| Compound | System | Functional | Post-reaction bond distance R(Si-O) of the newly formed bond [Å] | Post-reaction bond distance R(H-O) of the newly formed bond [Å] |
|---|---|---|---|---|
| α-cristobalite SiO2(101) slab with 4.9 single Si–OH groups per square nanometer of surface | reaction O-SiH(NMe2)(OH)* + H2O → O-SiH(OH)2* + HNMe2 (co-reactant's ligand exchange; following O-H* + SiH(NMe2)3 → O-SiH(NMe2)2* + HNMe2 and then O-SiH(NMe2)2* + H2O → O-SiH(NMe2)(OH)* + HNMe2; the grafted Si is bonded to one O of the surface), 1.63 nm² cell | r2SCAN+rVV10 | 1.67 | 0.97 |